Crystal; Space group; Theory; Result
orthorhombic TaMo2; Fmmm; PBE; "theoretical density 12.49 g/cm3; mean nearest-neighbour (NN) spacing 2.729 Å; a 3.204 Å; b-axis length 4.593 Å; length of lattice vector c 13.47 Å; average nearest-neighbor distance at the 8-coordinate Ta site 2.794 Å"
tetragonal YInN2; P4/mmm; PBEsol; "theoretical density 7.092 g/cm3; mean nearest-neighbour (NN) spacing 2.385 Å; a 3.372 Å; length of lattice vector c 4.771 Å; average nearest-neighbor distance at the 6-coordinate In site 2.385 Å"